- Hf2As (P-62m), (10-10) surface, 6.2 Å film: r2SCAN+SOC calculated band gap 0.0 eV
- orthorhombic In3BiTe4 (indium bismuth telluride) (Pmmn, No. 59), Pb atom occupying an In lattice site (site 2 of 2), 1 of 12 replaced: rMS-RPBEl density of states within about 0.4 eV of the Fermi level 0.444 states/eV per atom
- Sr2Ag3ZnAl4 (P-4m2): optB88-vdW formation energy -0.3 eV per atom
- monoclinic Pt-Ni-Cu-Al compound Pt2NiCuAl6 (Cm, No. 8), Zn atom occupying a Pt lattice site (next to 8 Al, 2 Cu and 1 Pt), 1 of 6 replaced: DFT-r2SCAN (remark: doubtful) substitution energy 3.0 eV
- MgCd2Zn3S6 (Cm), neutral Zn-on-Cd antisite (site 1 of 2), 36-atom cell: DFT-r2SCAN mean outward shift of the defect site's first shell of neighbours -0.161 Å, largest shift of a host atom 0.167 Å
- tetragonal Ti-Nb-V compound TiNbV (P4/nmm, No. 129): DFT (LDA) density of states within about 0.2 eV of the Fermi level 1.527 states/eV per atom
- tetragonal Zr2Pd2AlSb (zirconium palladium aluminum antimonide) (I-42d, No. 122): HISS+SOC calculated smallest direct gap 0.770 eV, hole mass (harmonic mean over directions) 0.638 m_e
- Ti-Ta-Mn-Ir compound TiTaMnIr, (110)-cut slab, ~9 Å thick: SCAN+rVV10 density of states within about 0.2 eV of the Fermi level 0.611 states/eV per atom, spin polarisation near the Fermi level -32.54 %
- monoclinic Ti2Te3 (titanium telluride) (C2/m, No. 12), (100)-oriented surface, thickness t = 12.0 Å: HISS (remark: doubtful) electron affinity 4.3 eV
- rhombohedral BaSrPtSi (barium strontium platinum silicide) (R3m, No. 160), (11-20)-oriented surface, thickness t = 10.7 Å: DFT-HSE06 calculated band gap 0.0 eV
- orthorhombic Sr-Ag-In-Bi compound Sr2Ag3InBi4 (C222, No. 21), Mg atom occupying an Ag lattice site (4-fold site), 1 of 9 replaced: DFT-HSE06 substitution energy -0.3 eV
- LaRuIn4 (Pmma), (001) surface, 14.8 Å film: PET-OMat-S (machine-learned potential) surface energy 0.7 J/m²
- SrZn3 (Pmmn), (100) surface, 6.4 Å film: DFT-PBEsol work function 2.3 eV
- orthorhombic Ca2PtO4 (calcium platinum oxide) (Pbam, No. 55), N atom occupying an O lattice site (next to 2 Pt), 1 of 16 replaced: DFT (LDA) calculated gap between filled and empty levels 0.138 eV
- In5GaP2Sb4 (P1): DFT-r2SCAN density of states within about 0.4 eV of the Fermi level 0.046 states/eV per atom
- cinnabar-type HgO, Be atom occupying a Hg lattice site, 16.7% Be-doped: DD-r2SCANH calculated widest gap near the Fermi level 2.929 eV, calculated gap between filled and empty levels 2.929 eV; vs measured: undoped HgO (montroydite, Pnma): band gap = 1.9 eV
- rhombohedral Ba3Ti4O9 (barium titanium oxide) (R-3m, No. 166): r2SCAN-L density of states within about 0.4 eV of the Fermi level 0.385 states/eV per atom, spin polarisation near the Fermi level 46.48 %, largest spin moment on one atom 0.787 μB
- tetragonal Ga3Al2N2P3 (100) (I-4m2, No. 119), thickness t = 7.2 Å: r2SCAN+D3(BJ) ionization energy 5.0 eV
- In4GaAsSb4 (Imm2), (100) surface, 9.0 Å film: r2SCAN+D4 calculated smallest direct gap 0.782 eV
- tetragonal BaMoO4 (001), thickness t = 6.3 Å: HISS (remark: doubtful: it includes the strain energy of another functional's geometry) surface energy 0.4 J/m²
- TiMoSeTe3 (C2/m), sheet, 1 layer: r2SCAN+rVV10 mean distance to the nearest neighbour 2.628 Å, height between the outermost atoms 3.708 Å, lattice constant a 3.502 Å, lattice constant b 6.232 Å
- orthorhombic Cu2SiSSe2 (100) (Cmc2_1, No. 36), thickness t = 5.7 Å: DFT-HSE06 ionization energy 5.8 eV
- Al7P4As3 (C2), Se substituting for P (site 2 of 2), 1 in 8: DFT-HSE06 calculated widest gap near the Fermi level 2.129 eV, calculated gap between filled and empty levels 0.000 eV
- Sr2CaRuO6 (Fm-3m): WC (remark: not the ground state) volume 14 Å³ per atom